Simulation summary

Task: estimate the DFT-r2SCAN result for near-interfacial V_O in model 2 of an amorphous SiO2/InGaZnO4 bilayer, both layers amorphous (1.7 Å into the a-SiO2 from interface 1) (remark: one site in one model; one charge is only metastable; a nearby site is lower; a lower state of another sort isn't counted; includes a wider rearrangement of the stack; the same calculation in HSE06 missed its lab check).
Answer: transition level above valence band of amorphous InGaZnO4 (+2/+1) 1.85 eV